Computed values

| Compound | Space group | System | Functional | Remark | Result |
|---|---|---|---|---|---|
| one incorporated water molecule, molecular or as an OH pair, in amorphous In-Ga-O with atomic ratio In:Ga = 3:1 | - | at a site beside a void where it rests at charge 0 as two hydroxyls, with O bonded to In at 2.06 Å, In at 2.16 Å, and O bonded to In at 2.17 Å, In at 2.21 Å, Fermi level at the conduction band minimum, against water vapour | HSE06 (relaxed in HSE06) | a learned potential made the glass; not checked against measurements, and a related check on crystals missed; without dispersion; one site in one model; includes a lasting rearrangement of the glass | formation energy (charge 0) -0.84 eV |
| formation of AlCl2* and CH3CH(CH2)CH3* from Al(CH3CH(CH2)CH3)Cl2* on the NiAl(100) surface terminated by aluminum | - | - | harmonic transition-state theory on optB88-vdW//rev-vdW-DF2 | the same calculation in rev-vdW-DF2 missed its lab check on barriers; the barrier may be far too high, as the top wasn't joined to the reactant; no saddle, as the path falls straight to the products | log10 of the forward rate constant in s⁻¹ (200 °C) 6.7; log10 of the forward rate constant in s⁻¹ (300 °C) 7.7; log10 of the forward rate constant in s⁻¹ (400 °C) 8.5; log10 of the backward rate constant in s⁻¹ (300 °C, per site at unit coverages) 7.9; log10 of the reaction probability per collision from the gas (300 °C) 0.0 |
| non-crystalline In-Ga oxide of metal composition In:Ga = 2:1 | - | In atom (bonded to 5 O at 2.03 to 2.13 Å), non-defective cell, melt-quench realization 5 | HSE06 on r²SCAN geometries | such values missed their lab check, which had only other elements; a learned potential made the glass | quadrupole coupling C_Q of ¹¹⁵In 144 MHz |
| monoclinic HfO$_{2}$ | - | Ta atom occupying a Hf lattice site paired with H at an interstitial site (Ta$_\text{Hf}$–H$_\text{i}$), charge -1, C1 symmetry, local vibrational mode: the highest of 3, mainly a stretch of Ta-H | r2SCAN | - | harmonic wavenumber 1770 cm-1; harmonic wavenumber (D in place of the defect's H) 1259 cm-1 |
| rhombohedral BaTiO3 | R3m | Pt on Ba's site | DD-RSH-CAM | spin-orbit coupling matters here, and is left out; less sure for a partly filled d or f shell | transition level above valence band (+2/+1) 1.82 eV; transition level below conduction band (+2/+1) 3.37 eV; transition level above valence band (+1/0) 2.18 eV; transition level below conduction band (+1/0) 3.01 eV |
| perovskite cell of 8 SrHfO$_{3}$ units with 1 of its hafnium atoms replaced by cerium | - | P$\bar{1}$ symmetry, cell clamped at its zero-stress size and shape, pseudocubic a ≤ b ≤ c, single domain, T = 0 K | PBEsol | the same calculation in r2SCAN+rVV10 missed its lab check | lowest principal static permittivity 28.3; middle principal static permittivity 29.3; highest principal static permittivity 36.8 |
| (111) face of bare rhodium | - | ordered monolayer of the amine C6H7N (R-NH2 → RNH2*, R = phenyl), coverage 3.22 molecules nm⁻², 1 per surface cell | rev-vdW-DF2 | - | mean number of bonds to the surface 1 per molecule; bond length from the molecule's N to the surface's Rh 2.17 Å |
| zincblende SiC | - | Ga atom occupying a Si lattice site (GaSi), 3C polytype, charge 0, spin 1/2, about C3v symmetry, nucleus: Ga with 4 C at 1.98 to 2.11 Å, part of the defect, 2.11 Å from the atom with the most spin | HSE06 | the isotropic part lacks core polarization | principal ⁶⁹Ga hyperfine value (smallest in size) -93.2 MHz; principal ⁶⁹Ga hyperfine value (middle in size) -183 MHz; principal ⁶⁹Ga hyperfine value (largest in size) -183 MHz |
| O diffusion along the Σ11 (332)[1-10] symmetric tilt grain boundary in bcc Mo | - | - | RPBE | the same calculation in r2SCAN missed its lab check | activation energy including any defect formation (along [1-10]) 1.80 eV; activation energy including any defect formation (along [11-3]) 1.19 eV |
| non-crystalline In-Ga oxide of metal composition In:Ga = 1:5 | - | Ga atom (with a share of the trapped electrons; neighbours O at 1.89, 1.91 and 1.94 Å; nearest metal Ga at 2.47 Å; 2.8 Å from the defect) at interstitial H (charge -1; as a hydroxyl; nearest metals Ga at 2.6 Å, In at 2.7 Å, Ga at 2.8 Å, Ga at 3.1 Å and Ga at 3.2 Å) | LAK on r²SCAN geometries | such values missed their lab check; a learned potential made the glass; metals trap two of the electrons, and in HSE06 such forms are almost never as stable as charge +1; includes a lasting rearrangement of the glass | quadrupole coupling C_Q of ⁷¹Ga 18.8 MHz; field-gradient asymmetry η 0.86 |
| amorphous mixed oxide of indium, gallium and zinc in the atomic proportions 2:1:3 | - | In atom (bonded to 6 O; 3.94 Å from the defect) at an O vacancy holding two H (charge +2; as one H on metal and a hydroxyl; the missing O was bonded to 1 Ga and 3 Zn; nearest metals Zn at 1.9 Å, Zn at 2.0 Å, Zn at 2.3 Å, Ga at 3.1 Å and Zn at 3.4 Å) | HSE06 on r²SCAN geometries | such values missed their lab check, which had only other elements; a learned potential made the glass | quadrupole coupling C_Q of ¹¹⁵In 152 MHz |
| TiN(111) with NH adsorbed at 100% of the lattice positions that the next N atoms would occupy | - | N atom (in C6H18N3Ti; bonded to 2 C and Ti; accepting an H bond from N; one of 2 alike) of the adsorbed product of the step N-Ti(NEtMe)3* + NH3 → N-Ti(NH2)(NEtMe)2* + HNEtMe (earlier: Ti(NEtMe)4 binds at N-H and loses NEtMe as HNEtMe), adsorption density 1.08 nm⁻² | r²SCAN on r²SCAN+rVV10 geometries | an idealized termination; the product may have lower forms | Bader charge of N (ground state) -1.23 e; range of the initial-state N 1s shifts over the like atoms (highest less lowest) 0.06 eV |
| single N$_{2}$ molecule in an interstitial position in amorphous InGaZnO$_{4}$ cooled from the melt at 270 K/ps | - | - | DD-PBE0 | a learned potential made the glass; not checked against measurements; a lower hop is often missed; one hop doesn't show how mobile it is | standard deviation over sites beside voids of the lowest single-hop barrier (charge 0, N2 moves to another place) 0.99 eV |
| RuCp2 adsorbed on amorphous Si3N4 with 4.3 F and 4.3 NH per nm² | - | adsorbed without dissociation, 0.86/nm² | ωB97M-V//r²SCAN+rVV10 | not checked against measurements; one small patch, and a learned potential made the glass; the surface is metastable, as it has a lower form | adsorption energy (negative if bound) -0.72 eV |
| α-cristobalite SiO2(101) with 4.9 single silanols per nm² | - | surface O atom (bonded to Si, and to Si of the adsorbate; 0.1 Å above the adsorbate-free surface's top heavy atom) beside the adsorbed product of the step O-SiH2(SiH3)* + O3 → O-SiH(SiH3)(OOOH)* (earlier: Si3H8 binds at O-H and loses SiH3 as SiH4), coverage 0.61 per nm² | r²SCAN+rVV10 | the product may have lower forms | bond length O-Si 1.61 Å; bond length O-Si (to the adsorbate) 1.63 Å |
| hydroxylated bixbyite In$_{2}$O$_{3}$(111) surface with 3.4 bridging OH groups per nm² | - | Ga atom (in C2H6Ga; bonded to 2 C, and to 2 O of the surface) of the adsorbed product of the step O-H* + GaMe3 → O-GaMe2* + CH4, adsorption density 0.56 nm⁻² | r²SCAN ΔSCF on r²SCAN+rVV10 geometries | not checked against measurements; the product may have lower forms | core-level Ga 2p3/2 binding-energy shift (relative to Ga bonded to 3 C in gaseous GaMe3) -2.10 eV; initial-state part of the Ga 2p3/2 shift (relative to Ga bonded to 3 C in gaseous GaMe3) -1.07 eV; final-state (screening) part of the Ga 2p3/2 shift (relative to Ga bonded to 3 C in gaseous GaMe3) -1.03 eV |
| chlorinated α-Al2O3(0001), with 5.1 terminal Cl and 5.1 bridging OH per nm² | - | reaction O-H* + WF6 → O-WF5* + HF (first ligand exchange), 1.37 nm² cell | HSE06-D3(BJ)//r²SCAN+rVV10 | r2SCAN+rVV10 missed its lab check on barriers; a higher saddle may lie on the way; a lower path may exist; other bonds change too | activation barrier (from an intermediate) 2.99 eV; transition-state energy (relative to the separated reactants) 2.53 eV; reverse barrier (from an intermediate) 2.48 eV; overall barrier (largest rise from any state to a later one, desorption included) 2.99 eV |
| the aqueous cleavage of the Ga-P bond of Ga(OH)2(H2O)-PH2 (a cluster model of GaP) by HF | - | 3 further explicit waters, etchant at 1 mol/L, direct path with no adduct | DLPNO-CCSD(T)/CBS//B3LYP-D4 plus ωB97M-V/SMD solvation | this method missed its lab check; the change with temperature is unreliable; the metal has fewer neighbors than in many solids, so may react far more easily than its film; the metal may hold too few waters; ωB97M-V's barriers on metals are below measured ones | log10 of the Eyring rate per bond in s⁻¹ (80 °C, 1 mol/L of etchant) 1.8 |
| β-Ga$_{2}$O$_{3}$(010), hydroxylated, terminal OH 5.8 nm⁻², bridging OH 5.8 nm⁻² | - | reaction O-H* + Ga(iPr)3 → O-Ga(iPr)2* + C3H8 (first ligand exchange), 1.37 nm² simulation cell | r²SCAN+rVV10 | - | Bader charge of the reacting O atom at the transition state -1.30 e; Bader charge of the reacting H atom at the transition state 0.44 e; Bader charge of the reacting Ga atom at the transition state 1.39 e; Bader charge of the reacting C atom at the transition state -0.36 e |
| the reaction Ir(C2H4)2(acac)* → Ir(C2H4)(acac)* + C2H4* on Ir(111) precovered with 5.6 NH per nm² | - | 1.61 nm² cell, acac: acetylacetonate | harmonic transition-state theory on rev-vdW-DF2 | this method missed its lab check on clean surfaces' barriers; the layer has a lower arrangement that the search missed; the layer rearranges into a higher form than its reference, and a lower one may exist; the search may have missed a lower arrangement of the layer; may be too fast, as any rise to the separated fragments isn't counted | log10 of the forward rate constant in s⁻¹ (200 °C) 4.1; log10 of the forward rate constant in s⁻¹ (300 °C) 6.0; log10 of the forward rate constant in s⁻¹ (400 °C) 7.3 |
| HfZrO$_{4}$ | Pc | F atom occupying an O lattice site paired with a Sr atom occupying a Hf lattice site (FO–SrHf), polar orthorhombic phase, Hf and Zr in alternate (001) planes, charge 0, spin 1/2, on the O site with 2 Hf and 1 Zr at a mean 2.11 Å, about C1 symmetry, nucleus: Zr with 7 O at 2.06 to 2.21 Å, 3.18 Å from the atom with the most spin | HSE06 | this charge is never the stable one; the defect's images may have set the spin's place; the isotropic part is numerically unsure by about 3 MHz; the isotropic part lacks core polarization | isotropic ⁹¹Zr hyperfine coupling a 6.27 MHz |
| dissociative electron ionization of gas-phase Co(CO)$_{2}$(NO)(thf) in which the charge goes to the released oxolane, with neutral Co(CO)$_{2}$(NO) and 2 outgoing electrons | - | thf: tetrahydrofuran | B2GP-PLYP-D3(BJ)//ωB97X-D3(BJ) | not checked against measurements | thermochemical threshold energy at 0 K 10.15 eV |
| h-BN | P6$_{3}$/mmc | Be atom occupying a B lattice site paired with a N vacancy (BeB–VN), at the measured lattice, charge +1, spin 1/2, about Cs symmetry, nucleus: B with 3 N at 1.43 to 1.48 Å, 2.39 Å from the atom with the most spin, mean of 2 alike | r²SCAN on HSE06 geometries | this charge is never the stable one; in a test radical the isotropic part was over 25% off the all-electron value | isotropic ¹¹B hyperfine coupling a 12.3 MHz; axial ¹¹B hyperfine coupling b (A∥ = a + 2b) 1.77 MHz |
| loss of H⁺ from [Ni(C$_{3}$H$_{4}$N$_{2}$)$_{2}$(H$_{2}$O)$_{4}$]²⁺ to form [Ni(C$_{3}$H$_{4}$N$_{2}$)$_{2}$(OH)(H$_{2}$O)$_{3}$]⁺ in aqueous solution | - | ligand, in any protonation state: imidazole | r²SCAN-D4/SMD//B3LYP-D4 with no outer waters and a literature proton hydration energy | the same calculation in ωB97M-V/SMD missed its lab check; the method's mean absolute error on like measurements is 4.0 log units | pKa at 25 °C 12.2 |
| Pca2₁ ZrO$_{2}$ with 6.25% Nb on cation sites and 3.12% N on anion sites | - | zero stress, single Zr$_{30}$Nb$_{2}$O$_{62}$N$_{2}$ SQS, homogeneous polarization switching via the tetragonal phase | r²SCAN+rVV10 | not checked against measurements | switching barrier 36.5 meV per formula unit; energy of the reversed state relative to the start, with the dopants left in place -0.4 meV per formula unit; spontaneous polarization (half the charge switched along c) 53.0 μC/cm² |
| N on Se's site beside N on Se's site across the layer in free-standing monolayer 2H-MoSe2 | - | - | r²SCAN+rVV10 with spin–orbit coupling | such values missed their lab check | transition level above valence band (0/-1) 1.29 eV; transition level below conduction band (0/-1) 0.17 eV; transition level relative to the vacuum level (0/-1) -4.19 eV; transition level above valence band (-1/-2) 1.46 eV; transition level below conduction band (-1/-2) 0.00 eV; transition level relative to the vacuum level (-1/-2) -4.02 eV |
| wurtzite CdSe (P63mc) with Br on 1.39% of the Se sites (2.4×10²⁰ cm⁻³) | - | periodic array of neutral dopants, at the undoped r2SCAN+rVV10 lattice, no spin-orbit coupling | LAK on r²SCAN geometries | not checked against measurements | Fermi level above the conduction band edge (undoped host with as many electrons in jellium) 0.740 eV |
| aqueous cleavage of the Si-P bond of SiH2(OH)-PH2 (a cluster model of phosphorus-doped silicon) by HF with H3O⁺ | - | associative mechanism, 3 additional explicit waters, preformed etchant complex at 1 mol/L | ωB97M-V/C-PCM//B3LYP-D4 | this method missed its lab check | Gibbs energy barrier at 25 °C (largest rise from the reactants or any minimum reached first) 56.0 kJ/mol; log10 of the Eyring rate per bond in s⁻¹ (25 °C, 1 mol/L of preassociated etchant) 3.0 |
| amorphous In-Ga-Zn oxide (In:Ga:Zn = 1:3:6) | - | Ga atom (neighbours O at 1.86, 1.88, 1.93 and 2.17 Å; H at 1.63 Å; nearest metal Zn at 2.89 Å; 1.63 Å from the defect) at an O vacancy holding one H (charge -1; as H on metal; the missing O was bonded to 1 In, 1 Ga and 2 Zn; nearest metals Zn at 1.6 Å, Zn at 1.8 Å, Ga at 2.2 Å, In at 2.3 Å and Zn at 2.6 Å) | HSE06 ΔSCF on r²SCAN geometries | not checked against measurements; a learned potential made the glass; it may ionize in a larger cell; metals trap two of the electrons, and in HSE06 such forms are almost never as stable as charge +1; without the cell's charged background, about 0.2 eV higher per unit of positive charge | core-level Ga 2p binding-energy shift (relative to its element's mean in the defect-free film) -0.38 eV |
| amorphous Ni$_{50}$Ta$_{50}$ with one Ni atom replaced by Pd | - | avg. over sites | PBEsol on r²SCAN geometries | the same calculation in r2SCAN missed its lab check; a learned potential made the glass; only 2 sites gave a value; sites were chosen for an easy hop of the host's atom | activation energy of the vacancy hop relative to Ni's own (barrier difference less binding) -0.16 eV |
| CuCl2(001) | - | reaction Cu(PEt3)* + 2 Cl* → Cu vacancy + CuCl2(PEt3)(g) at a top Cu atom (originally bonded to 4 Cl), 1.67 nm² cell | HSE06-D3(BJ)//r²SCAN+rVV10 | not checked against measurements; a lower magnetic state may exist; a state may be metastable; its electronic state is in doubt | desorption energy of the etch product 2.65 eV |
| gaseous BCl3(py) | - | name: trichloro(pyridine)boron | G0W0@ωB97X-D3(BJ)//ωB97X-D3(BJ) | - | binding energy of occupied level 1 (counted from the highest, with levels of like energy grouped) 10.2 eV; binding energy of occupied level 2 (counted from the highest, with levels of like energy grouped) 10.6 eV; binding energy of occupied level 3 (counted from the highest, with levels of like energy grouped) 11.0 eV; binding energy of occupied level 4 (counted from the highest, with levels of like energy grouped) 11.3 eV; binding energy of occupied level 5 (counted from the highest, with levels of like energy grouped) 11.3 eV; binding energy of occupied level 6 (counted from the highest, with levels of like energy grouped) 12.1 eV |